DFT results

CaZnO$_2$ (Pnma), Lu dopant on a Ca site, substituted fraction x = 1/8 by AM05 (remark: doubtful: it includes the strain energy of another functional's geometry) → energy of substitution 0.02 eV
Cs2HfBrI5 (I4mm), Sr substituting for Cs, 1 in 8 by MACE-MPA-0 (machine-learned potential) → energy of substitution -0.01 eV
ScTiNi$_4$Al$_2$ (P4/mmm), Ta dopant on a Ti site, substituted fraction x = 1/4 by r2SCAN → energy of substitution 0.55 eV
PtPd$_5$As (P4/mmm), Si dopant on an As site, substituted fraction x = 1/4 by SevenNet-l3i5 (machine-learned potential) → energy of substitution -0.94 eV
TiSi2 (P3212), Nb substituting for Ti, 1 in 9 by PBEsol → energy of substitution -0.10 eV
AgCu8In3 (P3m1), Sn substituting for In (next to 3 Ag, 12 Cu and 1 In), 1 in 9 by vdW-DF2 (remark: doubtful: it includes the strain energy of another functional's geometry) → energy of substitution 0.25 eV
LaPtSi$_2$ (C2/c), Ge dopant on a Si site (3-fold site), substituted fraction x = 1/16 by PET-OMat-S (machine-learned potential) → energy of substitution 0.01 eV
W$_4$STe$_7$ (Cm), Sb dopant on a Te site (site 2 of 7), substituted fraction x = 1/14 by r2SCAN (remark: doubtful: it includes the strain energy of another functional's geometry) → energy of substitution 1.19 eV